First-principles data

Sr2SeS (R-3m, No. 166) was studied in HSE06, where its computed band-gap energy equals 3.19 eV.
Within r2SCAN, the (211) surface of TaNb3 (Fm-3m) is found to have a WF of 3.84 eV.
Within HSE06, normal spinel zinc ferrite is found to have a computed band-gap energy of 2.42 eV. Measurements on it find a band gap of 1.88 eV.
ScMg3 (Pm-3m) was studied in r2SCAN, where its maximum on-site magnetic moment equals 0.55 Bohr magnetons, its saturation magnetic polarisation J_s equals 0.00 T, its modulus of the electron spin polarization P(E_F) equals 0.00 % and its energy of the lowest non-ferromagnetic order relative to the ferromagnetic state equals -14 meV per magnetic atom.
Within r2SCAN, Cr2LaCaO6 (Pmn21, No. 31) is found to have an elongation of the Wulff shape of 1.08, a flatness of the crystal's equilibrium form of 1.054, a Wulff area ratio A_{hkl}/A_total for the dominant form of 24 %, a Wulff-averaged surface energy of 1.36 J/m2, an E_form (5 nm NP) of -2.823 eV/atom and a Wulff crystal sphericity of 0.97.
Ga2GeTe (I-42d, No. 122) was studied in the RPA on the rivals' mixture (on r2SCAN's orbitals), where its RPA energy relative to competing phases equals -27 meV per atom.
The (010) surface of orthorhombic BeSiN2 (Pna21) (atoms: as cut) was studied in DD-RSH-CAM, as a correction to r2SCAN+rVV10, where its E_vac − E_VBM (DD-RSH-CAM) equals 7.41 eV and its electron affinity (EA) from the DD-RSH-CAM hybrid functional equals -0.09 eV.
A neutral aluminum vacancy in VAl2O5 (C2/c, No. 15) (Al-rich) was studied in r2SCAN, where its E_form equals 7.25 eV.
Within r2SCAN+rVV10, krutaite (copper diselenide) is found to have a ρ_calc of 6.49 g/cm3, an energy above the convex hull of competing phases of -19 meV per atom, an atomization energy per atom of 3.32 eV/atom and a DOS(E_F) of 0.57 per eV per atom.
A (21-31) slab of Zn6Au4Ba (P-6m2, No. 187) was studied in r2SCAN, where its surface energy γ equals 0.87 J/m2.
Within r2SCAN, AuMgCa4 (F-43m, No. 216) is found to have a net magnetization of 0.00 μB/atom.
ZrGa (I41/amd) was studied in r2SCAN, where its computed band-gap energy equals 0.00 eV.
Within r2SCAN, stannite-type ZnCu2GeTe4 is found to have a ρ_calc of 5.92 g/cm3, an energy above the convex hull of competing phases of 12 meV per atom, an atomization energy per atom of 3.01 eV/atom and a DOS(E_F) of 0.04 per eV per atom. Experimentally, it has a density of 6.067 g/cm³ (stannite, 300 K, X-ray).
Within the study of a defect (r2SCAN+rVV10, against HSE06's band edges), cobalt replacing tellurium in TaTeCl9 (C2/c, No. 15) is found to have an energy of formation of the defect with the Fermi energy at the gap centre, in the growth limit that favours it of 1.99 eV.
Within r2SCAN, Fe2Bi5O12 (C2/m, No. 12) is found to have a cell volume per atom of 13.7 Å³ per atom.
Within r2SCAN+rVV10, RuCuO4 (Pnc2, No. 30) is found to have an elastic shear modulus of 87 GPa and a Young's modulus of elasticity of 228 GPa.